First-principles data

Al3GaN4 (P1, no. 1), Cm order with 42% unlike pairs | DFT (r2SCAN) | density 4.029 g/cm³ | mean distance to the nearest neighbour 1.894 Å
Sc2LaAlO6 (R3) | DFT (PBE) | density 4.772 g/cm³ | mean distance to the nearest neighbour 2.032 Å | lattice constant a 5.420 Å | lattice constant c 14.44 Å | mean distance from the La site to its 6 nearest neighbours 2.554 Å
AsTaO4 (Cmmm) | DFT (PBE) | density 7.145 g/cm³ | mean distance to the nearest neighbour 2.015 Å | lattice constant a 6.788 Å | lattice constant b 6.998 Å | lattice constant c 3.130 Å | mean distance from the As site to its 6 nearest neighbours 2.145 Å
hcp Nb (P63/mmc) | DFT (PBEsol) | density 8.586 g/cm³ | mean distance to the nearest neighbour 2.832 Å | lattice constant a 2.832 Å | lattice constant c 5.174 Å | mean distance from the Nb site to its 12 nearest neighbours 2.946 Å; vs experiment: Nb (cubic, Im-3m): density = 8.57 g/cm³ (298 K)
BiNb6Sb (Pm-3, no. 200), -1% biaxial strain in the (001) plane | DFT (PBEsol) | density 10.23 g/cm³ | mean distance to the nearest neighbour 2.674 Å | shortest distance from Bi to its first shell of neighbours 2.923 Å | longest distance from Bi to its first shell of neighbours 2.958 Å | strain normal to the (001) plane 0.668 %
HfZrSi4 (P2/c, no. 13) | DFT (PBEsol) | density 6.618 g/cm³ | mean distance to the nearest neighbour 2.628 Å | lattice constant a 4.966 Å | lattice constant b 8.894 Å | lattice constant c 4.966 Å | β of the conventional cell 119.0 °
LiNa3Cl4 (P-43m, no. 215) | DFT (PBEsol) | density 1.678 g/cm³ | mean distance to the nearest neighbour 2.497 Å | lattice constant a 5.994 Å | mean distance from the Cl site to its 4 nearest neighbours 2.601 Å
GaInSb2 (P3m1, no. 156) | DFT (PBEsol) | density 5.625 g/cm³ | mean distance to the nearest neighbour 2.699 Å | lattice constant a 4.454 Å | lattice constant c 7.356 Å | mean distance from the Sb site to its 4 nearest neighbours 2.739 Å
BiSnSbS4 (I-4m2, no. 119) | DFT (PBE) | density 5.303 g/cm³ | mean distance to the nearest neighbour 2.775 Å | lattice constant a 5.667 Å | lattice constant c 11.27 Å | mean distance from the S site to its first shell of neighbours 2.829 Å
ScLuAl2O6 (P-3m1) | DFT (PBE) | density 5.519 g/cm³ | mean distance to the nearest neighbour 1.937 Å | lattice constant a 3.324 Å | lattice constant c 11.63 Å | mean distance from the Lu site to its 6 nearest neighbours 2.215 Å
W2STe3 (P3m1, no. 156) | rev-vdW-DF2 | density 9.284 g/cm³ | mean distance to the nearest neighbour 2.637 Å | lattice constant a 3.438 Å | lattice constant c 13.68 Å | mean distance from the W site to its 6 nearest neighbours 2.661 Å
Ga3AlO6 (R3) | DFT (PBE) | density 5.656 g/cm³ | mean distance to the nearest neighbour 1.927 Å | lattice constant a 5.001 Å | lattice constant c 13.51 Å | mean distance from the Ga site to its 6 nearest neighbours 2.030 Å
InGaAlP3 (P3m1) | DFT (PBEsol) | density 3.850 g/cm³ | mean distance to the nearest neighbour 2.383 Å | lattice constant a 3.954 Å | lattice constant c 9.699 Å | mean distance from the P site to its 4 nearest neighbours 2.424 Å
AlGaIn2Sb4 (Pm, no. 6) | DFT (PBEsol) | density 5.359 g/cm³ | mean distance to the nearest neighbour 2.693 Å | lattice constant a 7.335 Å | lattice constant b 4.452 Å | lattice constant c 7.719 Å | β of the conventional cell 90.02 °
SnZrSr2O6 (P4/mmm, no. 123) | DFT (PBE) | density 5.614 g/cm³ | mean distance to the nearest neighbour 2.231 Å | lattice constant a 4.156 Å | lattice constant c 8.242 Å | mean distance from the Sr site to its 12 nearest neighbours 2.930 Å
Ru3Co (Pmm2) | DFT (PBEsol) | density 11.95 g/cm³ | mean distance to the nearest neighbour 2.565 Å | lattice constant a 2.661 Å | lattice constant b 4.149 Å | lattice constant c 4.558 Å | mean distance from the Co site to its 12 nearest neighbours 2.603 Å